{"formula": "amorphous Si3N4 substrate covered with NH2 at 4.3 per nm² and NH at 4.3 per nm²", "case": "etch step (*N)2(*NH)SiF + H2O(g) → (*N)2SiF(OH)···*NH2 (H2O adding across the Si-N back bond (to *NH)), reacting Si with initial Si–F 1.61 Å and Si–N 1.70, 1.78 and 1.82 Å, 1.16 nm² supercell", "xc": "transition-state theory on rev-vdW-DF2//r2SCAN+rVV10", "remark": "r2SCAN+rVV10 missed its lab check on barriers; its edge-sharing tetrahedra may be unusually reactive; one patch of a glass that a learned potential made; one site of one small amorphous model; the surface is metastable, as it has a lower form", "log10 of the rate of crossing the barrier in s⁻¹ (from the gas at 1 Torr, per free site, 25 °C)": -24.1, "log10 of the rate of crossing the barrier in s⁻¹ (from the gas at 1 Torr, per free site, 250 °C)": -13.0, "log10 of the rate of crossing the barrier in s⁻¹ (from the gas at 1 Torr, per free site, 600 °C)": -7.0, "log10 of the rate constant of crossing the barrier in s⁻¹ (from the adsorbed state, 25 °C)": -23.1, "log10 of the rate constant of crossing the barrier in s⁻¹ (from the adsorbed state, 250 °C)": -7.9, "log10 of the rate constant of crossing the barrier in s⁻¹ (from the adsorbed state, 600 °C)": 0.2}
{"formula": "Si(110), with one H on each top Si atom", "case": "etch step H2O2(g) → H2O (near the surface, with no covalent bond to it) + O (on the site's own Si and its neighbour Si), with the surface's Si-Si (the named bond) parted (the first reaction of H2O2 near the Si-Si chain bond of (*Si)(*SiH)2SiH), 1.25 nm² cell", "xc": "transition-state theory on rev-vdW-DF2//r2SCAN+rVV10", "remark": "r2SCAN+rVV10 missed its lab check on barriers; another bond may react more easily", "log10 of the rate of crossing the barrier in s⁻¹ (from the gas at 1 Torr, per free site, 25 °C)": -4.2, "log10 of the rate of crossing the barrier in s⁻¹ (from the gas at 1 Torr, per free site, 250 °C)": -1.0, "log10 of the rate of crossing the barrier in s⁻¹ (from the gas at 1 Torr, per free site, 600 °C)": 1.0, "log10 of the rate constant of crossing the barrier in s⁻¹ (from the adsorbed state, 25 °C)": 2.4, "log10 of the rate constant of crossing the barrier in s⁻¹ (from the adsorbed state, 250 °C)": 6.5}
{"formula": "clean Ge(001)-2×1", "case": "reaction H2O(g) → OH* + H* (dissociative adsorption; OH goes to the Sn atom and H to the Ge atom) at neighbouring atoms of two dimers in one row (bare Ge and bare Sn), 2.56 nm² cell", "xc": "transition-state theory on HSE06-D3(BJ)//r2SCAN+rVV10", "remark": "r2SCAN+rVV10 missed its lab check on barriers", "log10 of the rate of crossing the barrier in s⁻¹ (from the gas at 1 Torr, per free site, 300 °C)": -1.4, "log10 of the rate of crossing the barrier in s⁻¹ (from the gas at 1 Torr, per free site, 400 °C)": -0.9, "log10 of the rate of crossing the barrier in s⁻¹ (from the gas at 1 Torr, per free site, 500 °C)": -0.5, "log10 of the rate constant of crossing the barrier in s⁻¹ (from the adsorbed state, 300 °C)": 3.8, "log10 of the rate constant of crossing the barrier in s⁻¹ (from the adsorbed state, 400 °C)": 5.0, "log10 of the rate constant of crossing the barrier in s⁻¹ (from the adsorbed state, 500 °C)": 5.9}
{"formula": "OH-functionalized amorphous SiO2 (4.1 groups/nm²)", "case": "reaction O-H* + SiMe2Cl2 → O-SiMe2Cl* + HCl (first ligand exchange), in-plane supercell area of 1.45 nm²", "xc": "transition-state theory on HSE06-D3(BJ)//r2SCAN+rVV10 with a ωB97M-V cluster correction", "remark": "r2SCAN+rVV10 missed its lab check on barriers; one patch of a glass that a learned potential made", "log10 of the rate of crossing the barrier in s⁻¹ (from the gas at 1 Torr, per free site, 200 °C)": -5.5, "log10 of the rate of crossing the barrier in s⁻¹ (from the gas at 1 Torr, per free site, 300 °C)": -4.4, "log10 of the rate of crossing the barrier in s⁻¹ (from the gas at 1 Torr, per free site, 400 °C)": -3.7, "log10 of the rate constant of crossing the barrier in s⁻¹ (from the adsorbed state, 100 °C)": -7.1, "log10 of the rate constant of crossing the barrier in s⁻¹ (from the adsorbed state, 200 °C)": -3.2, "log10 of the rate constant of crossing the barrier in s⁻¹ (from the adsorbed state, 300 °C)": -0.6}
{"formula": "clean rutile SnO2(110) surface", "case": "etch step *SnF + HF(g) → *SnF-F + H (on 1 O) (HF splitting its H-F bond; once the site has reacted with 1 HF), simulation cell of 1.29 nm²", "xc": "transition-state theory on RPBE//r2SCAN+rVV10", "remark": "not checked against measurements; a barrierless path may exist; a higher saddle may lie on the way; sensitive to the slab's thickness", "log10 of the rate of crossing the barrier in s⁻¹ (from the gas at 1 Torr, per free site, 250 °C)": -0.1, "log10 of the rate of crossing the barrier in s⁻¹ (from the gas at 1 Torr, per free site, 600 °C)": 0.8, "log10 of the rate constant of crossing the barrier in s⁻¹ (from the adsorbed state, 25 °C)": -0.4, "log10 of the rate constant of crossing the barrier in s⁻¹ (from the adsorbed state, 250 °C)": 5.3, "log10 of the rate constant of crossing the barrier in s⁻¹ (from the adsorbed state, 600 °C)": 8.4}
{"formula": "clean InAs(110)", "case": "reaction SbH3(g) → SbH2* + H* (dissociative adsorption; SbH2 goes to the In atom and H to the As atom) at two bonded surface atoms (bare In and bare As), 1.57 nm² cell", "xc": "transition-state theory on HSE06-D3(BJ)//r2SCAN+rVV10", "remark": "r2SCAN+rVV10 missed its lab check on barriers", "log10 of the rate of crossing the barrier in s⁻¹ (from the gas at 1 Torr, per free site, 400 °C)": 0.4, "log10 of the rate of crossing the barrier in s⁻¹ (from the gas at 1 Torr, per free site, 550 °C)": 0.9, "log10 of the rate of crossing the barrier in s⁻¹ (from the gas at 1 Torr, per free site, 700 °C)": 1.3, "log10 of the rate constant of crossing the barrier in s⁻¹ (from the adsorbed state, 400 °C)": 5.0, "log10 of the rate constant of crossing the barrier in s⁻¹ (from the adsorbed state, 550 °C)": 6.5, "log10 of the rate constant of crossing the barrier in s⁻¹ (from the adsorbed state, 700 °C)": 7.4}
{"formula": "germanium (100) surface in the 2×1 reconstruction with one hydrogen atom at each end of every dimer", "case": "etch step (*Ge)2(*GeH)Ge• + CH3F(g) → (*Ge)2(*GeH)GeF + CH3(g) (the dangling bond taking F from CH3F), simulation cell of 1.28 nm²", "xc": "transition-state theory on r2SCAN+rVV10", "remark": "this method missed its lab check on barriers; semilocal DFT tends to lower or remove radicals' barriers", "log10 of the rate of crossing the barrier in s⁻¹ (from the gas at 1 Torr, per free site, 25 °C)": -9.3, "log10 of the rate of crossing the barrier in s⁻¹ (from the gas at 1 Torr, per free site, 250 °C)": -3.5, "log10 of the rate of crossing the barrier in s⁻¹ (from the gas at 1 Torr, per free site, 600 °C)": -0.1, "log10 of the rate constant of crossing the barrier in s⁻¹ (from the adsorbed state, 25 °C)": -3.4, "log10 of the rate constant of crossing the barrier in s⁻¹ (from the adsorbed state, 250 °C)": 3.6}
{"formula": "clean (10-10) surface of GaN", "case": "reaction N2H4(g) → NH2* + NH2* (dissociative adsorption; NH2 goes to the Ga atom and NH2 to the N atom) at two top atoms that face each other across a trough (bare Ga and bare N), A = 1.32 nm² per surface cell", "xc": "transition-state theory on ωB97M-V//r2SCAN+rVV10", "remark": "r2SCAN+rVV10 missed its lab check on barriers", "log10 of the rate of crossing the barrier in s⁻¹ (from the gas at 1 Torr, per free site, 700 °C)": -2.3, "log10 of the rate of crossing the barrier in s⁻¹ (from the gas at 1 Torr, per free site, 900 °C)": -1.4, "log10 of the rate of crossing the barrier in s⁻¹ (from the gas at 1 Torr, per free site, 1100 °C)": -0.7, "log10 of the rate constant of crossing the barrier in s⁻¹ (from the adsorbed state, 700 °C)": -0.5, "log10 of the rate constant of crossing the barrier in s⁻¹ (from the adsorbed state, 900 °C)": 2.1, "log10 of the rate constant of crossing the barrier in s⁻¹ (from the adsorbed state, 1100 °C)": 4.0}
{"formula": "pristine InP(110)", "case": "reaction NH3(g) → NH2* + H* (dissociative adsorption; NH2 goes to the In atom and H to the P atom) at two bonded surface atoms (bare In and bare P), in-plane supercell area of 1.47 nm²", "xc": "transition-state theory on rev-vdW-DF2//r2SCAN+rVV10", "remark": "r2SCAN+rVV10 missed its lab check on barriers", "log10 of the rate of crossing the barrier in s⁻¹ (from the gas at 1 Torr, per free site, 400 °C)": -2.9, "log10 of the rate of crossing the barrier in s⁻¹ (from the gas at 1 Torr, per free site, 550 °C)": -1.9, "log10 of the rate of crossing the barrier in s⁻¹ (from the gas at 1 Torr, per free site, 700 °C)": -1.2, "log10 of the rate constant of crossing the barrier in s⁻¹ (from the adsorbed state, 400 °C)": -0.5, "log10 of the rate constant of crossing the barrier in s⁻¹ (from the adsorbed state, 550 °C)": 1.9, "log10 of the rate constant of crossing the barrier in s⁻¹ (from the adsorbed state, 700 °C)": 3.5}
{"formula": "hydroxylated m-HfO2(001) slab carrying 7.6 bridging OH groups per square nanometre", "case": "reaction O-TaCl4* + H2O → O-TaCl3(OH)* + HCl (co-reactant's ligand exchange; following O-H* + TaCl5 → O-TaCl4* + HCl; the grafted Ta is bonded to two O of the surface), in-plane supercell area of 1.06 nm²", "xc": "transition-state theory on r2SCAN+rVV10", "remark": "this method missed its lab check on barriers; a higher saddle may lie on the way; the barrier may be largely the molecule's release from another site; the products lie above the transition state", "log10 of the rate of crossing the barrier in s⁻¹ (from the gas at 1 Torr, per free site, 300 °C)": 3.1, "log10 of the rate of crossing the barrier in s⁻¹ (from the gas at 1 Torr, per free site, 400 °C)": 3.3, "log10 of the rate constant of crossing the barrier in s⁻¹ (from the adsorbed state, 100 °C)": -2.4, "log10 of the rate constant of crossing the barrier in s⁻¹ (from the adsorbed state, 200 °C)": 1.2, "log10 of the rate constant of crossing the barrier in s⁻¹ (from the adsorbed state, 300 °C)": 3.5, "log10 of the rate constant of crossing the barrier in s⁻¹ (from the adsorbed state, 400 °C)": 5.1}
{"formula": "surface-fluorinated bixbyite In2O3(111) (F coverage: 3.4 atoms/nm²)", "case": "ligand transfer F* + SnCl4 → Cl* + SnFCl3, which hands Cl to a top In atom (originally bonded to 3 O and 3 F), surface area of 1.78 nm² per cell", "xc": "transition-state theory on rev-vdW-DF2//r2SCAN+rVV10", "remark": "r2SCAN+rVV10 missed its lab check on barriers; a higher saddle may lie on the way; the barrier may be largely the molecule's release from another site; the products lie above the transition state", "log10 of the rate of crossing the barrier in s⁻¹ (from the gas at 1 Torr, per free site, 250 °C)": 0.8, "log10 of the rate of crossing the barrier in s⁻¹ (from the gas at 1 Torr, per free site, 350 °C)": 0.7}
{"formula": "α-Al2O3(0001) hydroxylated to 15.3 bridging OH/nm²", "case": "reaction O-Si(OEt)3* + H2O → O-Si(OH)(OEt)2* + EtOH (co-reactant's ligand exchange; following O-H* + Si(OEt)4 → O-Si(OEt)3* + EtOH; the grafted Si is bonded to one O of the surface), in-plane supercell area of 1.37 nm²", "xc": "transition-state theory on HSE06-D3(BJ)//r2SCAN+rVV10", "remark": "r2SCAN+rVV10 missed its lab check on barriers", "log10 of the rate of crossing the barrier in s⁻¹ (from the gas at 1 Torr, per free site, 100 °C)": -13.4, "log10 of the rate of crossing the barrier in s⁻¹ (from the gas at 1 Torr, per free site, 200 °C)": -10.4, "log10 of the rate of crossing the barrier in s⁻¹ (from the gas at 1 Torr, per free site, 300 °C)": -8.4, "log10 of the rate of crossing the barrier in s⁻¹ (from the gas at 1 Torr, per free site, 400 °C)": -7.0, "log10 of the rate constant of crossing the barrier in s⁻¹ (from the adsorbed state, 100 °C)": -10.2, "log10 of the rate constant of crossing the barrier in s⁻¹ (from the adsorbed state, 200 °C)": -5.7}
{"formula": "(100) LiF surface", "case": "ligand transfer F* + SiFCl3 → Cl* + SiF2Cl2, which hands Cl to a top Li atom (originally bonded to 5 F), surface area of 1.18 nm² per cell", "xc": "transition-state theory on rev-vdW-DF2//r2SCAN+rVV10", "remark": "r2SCAN+rVV10 missed its lab check on barriers; a lower path may exist; the saddle may be that of another motion", "log10 of the rate of crossing the barrier in s⁻¹ (from the gas at 1 Torr, per free site, 150 °C)": -7.0, "log10 of the rate of crossing the barrier in s⁻¹ (from the gas at 1 Torr, per free site, 250 °C)": -5.5, "log10 of the rate of crossing the barrier in s⁻¹ (from the gas at 1 Torr, per free site, 350 °C)": -4.5, "log10 of the rate constant of crossing the barrier in s⁻¹ (from the adsorbed state, 150 °C)": 1.6, "log10 of the rate constant of crossing the barrier in s⁻¹ (from the adsorbed state, 250 °C)": 3.5, "log10 of the rate constant of crossing the barrier in s⁻¹ (from the adsorbed state, 350 °C)": 4.8}
{"formula": "hydroxylated β-Ga2O3(010) with a terminal-OH coverage of 5.8 per nm² and a bridging-OH coverage of 5.8 per nm²", "case": "reaction O-H* + GaMe2Cl → O-GaMeCl* + CH4 (first ligand exchange), A = 1.37 nm² per surface cell", "xc": "transition-state theory on HSE06-D3(BJ)//r2SCAN+rVV10", "remark": "r2SCAN+rVV10 missed its lab check on barriers; a lower path may exist", "log10 of the rate of crossing the barrier in s⁻¹ (from the gas at 1 Torr, per free site, 300 °C)": 1.2, "log10 of the rate of crossing the barrier in s⁻¹ (from the gas at 1 Torr, per free site, 400 °C)": 0.9, "log10 of the rate constant of crossing the barrier in s⁻¹ (from the adsorbed state, 100 °C)": -4.5, "log10 of the rate constant of crossing the barrier in s⁻¹ (from the adsorbed state, 200 °C)": -0.9, "log10 of the rate constant of crossing the barrier in s⁻¹ (from the adsorbed state, 300 °C)": 1.4, "log10 of the rate constant of crossing the barrier in s⁻¹ (from the adsorbed state, 400 °C)": 3.1}
{"formula": "β-ZrF4(100) carrying one extra ZrF4 formula unit", "case": "ligand transfer F* + AlCl(CH3)2 → Cl* + AlF(CH3)2, which hands Cl to the added Zr atom (originally bonded to 6 F; already with 1 Cl in place of as many F), surface area of 1.54 nm² per cell", "xc": "transition-state theory on HSE06-D3(BJ)//r2SCAN+rVV10", "remark": "r2SCAN+rVV10 missed its lab check on barriers; a lower path may exist; the products lie above the transition state", "log10 of the rate of crossing the barrier in s⁻¹ (from the gas at 1 Torr, per free site, 350 °C)": 4.1, "log10 of the rate constant of crossing the barrier in s⁻¹ (from the adsorbed state, 150 °C)": 1.9, "log10 of the rate constant of crossing the barrier in s⁻¹ (from the adsorbed state, 250 °C)": 3.9, "log10 of the rate constant of crossing the barrier in s⁻¹ (from the adsorbed state, 350 °C)": 5.4}